According to r²SCAN+rVV10 on rescaled rev-vdW-DF2 geometries, a layer of atomic N on the Al-terminated θ-CuAl2(001) surface (5.5 N atoms/nm²) (remark: the same calculation in rev-vdW-DF2 missed its lab check on pure metals) has a mean adsorption energy per N atom (N taken from gaseous NH3 minus 3/2 H2, negative if exothermic) of -0.77 eV.
At the rev-vdW-DF2 level, a layer of atomic N on the Al-terminated RuAl(100) surface (N at a coverage of 5.6 × 10¹⁸ atoms m⁻²) (remark: this method missed its lab check on pure metals) shows a mean adsorption energy per N atom (N taken from gaseous NH3 minus 3/2 H2, negative if exothermic) of 0.16 eV.